DD-RSH-CAM predicts that oxygen-site fluorine in zircon (ZrSiO4) (remark: this method missed its lab check) has a transition level above valence band (+1/-1) of 6.56 eV and a transition level below conduction band (+1/-1) of 1.42 eV.